Simulation summary

* bare TiN(100), surface Ti atom (bonded to 5 N, and to O of the adsorbate; 0.1 Å below the adsorbate-free surface's top heavy atom; one of 2 alike) beside intact adsorbed acetylacetone (enol), coverage 0.86 per nm²: r2SCAN ΔSCF on r2SCAN+rVV10 geometries (remark: its lab check passed, but had no case like this; its calibration, in a metal, may not carry over) titanium 2p3/2 electron binding energy below the Fermi level after calibration against a single experimental peak 455.03 eV
* bare (001) surface of C54-TiSi₂, surface Ti atom (bonded to 8 Si, and to O of the adsorbate; 0.1 Å above the adsorbate-free surface's top heavy atom; one of 2 alike) beside reacted MoO2Cl2 (split into ClMoO2 (on Si and Ti) and Cl (on Ti)), coverage 0.64 × 10¹⁴ cm⁻²: r2SCAN ΔSCF on r2SCAN+rVV10 geometries (remark: its lab check passed, but had no case like this; the thin slab distorts; the surface is metastable, as it has a lower form; its calibration, in a metal, may not carry over; other products may be lower) titanium 2p3/2 electron binding energy below the Fermi level after calibration against a single experimental peak 454.21 eV